{"formula": "MgAl₂O₄ (magnesium aluminium oxide)", "sg": "#62", "xc": "r²SCAN with spin–orbit coupling", "SOC-induced valence-band spin splitting [meV]": 0.00, "linear spin-splitting coefficient for holes [eV Å]": 0.00, "spin splitting of the conduction band [meV]": 0.00, "linear spin-splitting coefficient of the conduction band [eV Å]": 0.00}
{"formula": "Br4 Cs1 K1 Pb1", "sg": "#107", "xc": "r²SCAN with spin–orbit coupling", "SOC-induced valence-band spin splitting [meV]": 15, "linear spin-splitting coefficient for holes [eV Å]": 0.49, "spin splitting of the conduction band [meV]": 30, "linear spin-splitting coefficient of the conduction band [eV Å]": 0.95}